When Mg3Mo2O8(SeO3) (P-1) is calculated with r²SCAN+SOC, the spin splitting ΔE_VB is 0.00 meV, the valence-band spin-splitting coefficient α is 0.00 eV Å, the conduction band spin-splitting energy is 0.00 meV and the conduction-band spin-splitting constant α is 0.00 eV Å.

When monoclinic Al2PuCmO6 (Cm, no. 8) is calculated with r²SCAN+U, the NN Al–O separation is 1.89 Å, the shortest Cm–O bond length is 2.39 Å and the NN Pu–O separation is 2.40 Å.